Formula, Symmetry, Method, Enthalpy of formation [eV/atom], observed
barite (barium sulphate), -, optB88-vdW, -2.4, "formation enthalpy -1473 kJ/mol (barite, 298 K)"
NaGe3P3, Pmc21, LDA, -0.2, -